Computed values

compound & space group & system & method & remark & result & measured \\
\hline
Fe$_2$Co$_2$Ni$_3$ & I4mm, #107 & - & PBE & - & DOS within ~0.2 eV of E$_F$ 1.000 states/eV per atom; spin polarisation near the Fermi level -63.16 %; largest on-site spin moment 2.554 μ_B & - \\
MnB$_2$ & P6/mmm, #191 & (11$\bar{2}$0) biaxial strain, ε = -3.6% & optB88-vdW & not the ground state & DOS within ~0.2 eV of E$_F$ 0.317 states/eV per atom; ⟨v$_F$⟩ 4.997 10⁵ m/s; spin polarisation near the Fermi level -2.08 %; largest on-site spin moment 1.664 μ_B & unstrained MnB2 (P6/mmm): ordered moment 2.6 μB (for Mn, 77 K) \\